LiBiCl6 (space group R-3), Zn substituting for Li, 1 in 4 | WC (remark: doubtful: the moment doesn't fit the electron count, so bands are partly filled on this k-mesh) | net spin moment of the cell: 0.892 μB | largest spin moment on one atom: 0.040 μB
SnSiO₄ (space group Cmmm), v_Si[0], 24-atom supercell at +2% (001) epitaxial strain, {001} in tetragonal indexing | r2SCAN | net spin moment of the cell: 4 μB | largest spin moment on one atom: 0.565 μB
CdMg₂ZnTe₄ (space group Cm), In_Mg (site 2 of 2), 12.5% In-doped | WC (remark: doubtful) | net spin moment of the cell: 0.152 μB | largest spin moment on one atom: 0.045 μB
InGa₃Te₂Se₂ (space group P3m1), Sn_In, 25% Sn-doped | PBE0 (remark: doubtful) | net spin moment of the cell: 0.000 μB | largest spin moment on one atom: 0.000 μB